Computed values

Hf3TiTe8 (space group P2/m), -0.75% biaxial strain in the (001) plane by PBE+D3(BJ) → first-shell Ti bond distance (max.) 2.784 Å, strain component in the direction normal to (001) 0.339 %
C1 N4 Ti4 V1 (space group #71) by r²SCAN → first-shell Ti bond distance (max.) 2.149 Å
HfTiO4 (space group Pmn21), -1.2% biaxial strain in the (010) plane by GGA-PBEsol → first-shell Ti bond distance (max.) 1.982 Å, strain component in the direction normal to (010) 1.364 %
Ba1 O6 Pb1 Ti2 (space group #38), (001) biaxial strain, ε = +1.5% by GGA-PBEsol → first-shell Ti bond distance (max.) 2.172 Å, strain component in the direction normal to (001) -0.862 %
Al2 Co4 Nb1 Ti1 (space group #25), +1% axial strain in the [001] direction by GGA-PBEsol → first-shell Ti bond distance (max.) 2.747 Å, average lateral strain -0.386 %
TiNbGe2 (space group Cmmm), at 2.5 GPa by r²SCAN → first-shell Ti bond distance (max.) 2.582 Å, ΔV/V0 -1.748 %
Hf1 Mo2 Si8 Ti1 (space group #6), (100) biaxial strain, ε = +1.6% by r²SCAN → first-shell Ti bond distance (max.) 2.832 Å, strain component in the direction normal to (100) -1.351 %
CaTi2O5 (space group Pmmn), at 15 GPa by GGA-PBE → first-shell Ti bond distance (max.) 2.025 Å, ΔV/V0 -19.34 %
C1 Hf1 N2 Ti2 (space group #71), P = 12 GPa by GGA-PBE → first-shell Ti bond distance (max.) 2.185 Å, ΔV/V0 -4.187 %
ordered Hf0.125Ti0.875Si (space group #69), (100) biaxial strain, ε = +3% by r²SCAN → first-shell Ti bond distance (max.) 2.985 Å, strain component in the direction normal to (100) -2.705 %
Zr3TiO8 (space group C222) by GGA-PBEsol → first-shell Ti bond distance (max.) 2.026 Å
C4 Mo1 Ti2 W1 (space group #12), (001) biaxial strain, ε = +3% by r²SCAN → first-shell Ti bond distance (max.) 2.224 Å, strain component in the direction normal to (001) -1.440 %